Q: What does band alignment (HSE06, as a correction to r2SCAN+U) give for the (21̄2) face of NiAsO₃ [P1, triclinic] (remark: from the mean of two faces 1.0 eV apart)?
A: The barrier for electrons from GaAs by HSE06 is 0.55 eV, the barrier for holes from GaAs by HSE06 is 2.26 eV and the limiting barrier from GaAs by HSE06 at the most stable face is 0.55 eV.